{"formula": "o-HfO2", "sg": "Pca21", "case": "Mg(Hf)-Mg(Hf) associate, charge -1, spin 1/2, about C1 symmetry, nucleus: Hf with 7 O at 2.04 to 2.30 Å, 2.3 Å from the atom with the most spin", "xc": "HSE06", "remark": "this charge is never the stable one; the electron may be partly the host's own", "net unpaired spin inside the atomic Voronoi polyhedron [electrons]": -0.005, "atomic d spin population ρd (PAW sphere) [electrons]": -0.005}